Simulation summary

Crystal  Symmetry  System  Method  Result
GeSiO4  I-4  +0.75% biaxial strain parallel to (110)  PET-OMat-S (machine-learned potential)  energy relative to the unstrained cell 0.469 meV/atom; mean in-plane stress, positive in tension 0.603 GPa
PbSi4C4Sn  P3m1  -  r2SCAN  density of states within about 0.2 eV of the Fermi level 0.164 states/eV per atom